Computed values

chalcopyrite CuInS2, (110) slab, 3.9 Å film
functional: DFT (LDA)
ionization potential: 5.7 eV
measured: CuInS2 (I-42d): ionisation energy = 5.05 eV

FeS, gold-for-iron substitution in a sheet, 25% Au
functional: DFT-PBE
work function: 4.6 eV

VSeTe (P-3m1, No. 164), sheet, 2 layers
functional: DFT (LDA)
largest spin moment on one atom: 1.057 μB

cuprite (Cu2O), (111) slab, 9.8 Å film
functional: hybrid DFT (HSE06)
computed band gap: 1.9 eV
measured: bulk Cu2O (Pn-3m): band gap = 2.1 eV (direct)

ZnCd3Te4 (P-43m, No. 215)
functional: DFT (LDA)
remark: doubtful: it includes the strain energy of another functional's geometry
energy of mixing from ZnTe and CdTe in the R3m structure: 6.264 meV/atom

Be2LaScO5 (Cc)
functional: DFT-PBEsol
density: 4.762 g/cm³
mean distance to the nearest neighbour: 1.738 Å
lattice constant a: 7.336 Å
lattice constant b: 7.150 Å
lattice constant c: 7.496 Å
β of the conventional cell: 90.06 °

NaBiSeTe (R3m, No. 160), (11-20) slab, 8.7 Å film
functional: LAK
electron affinity: 3.4 eV

AlSb, (110) film, about 13 Å thick
functional: DFT-PBE
ionization potential: 4.8 eV